Simulation summary

- unsupported 6-cation-layer Hf0.5Zr0.5O2 (-111) slab cleaved from the monoclinic P21/c phase, alternating planes of hafnium and zirconium, 2 by 1 cell, pristine surfaces: r2SCAN+rVV10 (remark: not checked against measurements) diagonal component of the surface stress tensor along the 13.45 Å cell edge (tension positive) 3.74 N/m, transverse surface stress (90° to the 13.45 Å cell axis, tensile > 0) 2.28 N/m, magnitude of the shear component of the surface stress along the 13.45 Å axis 0.14 N/m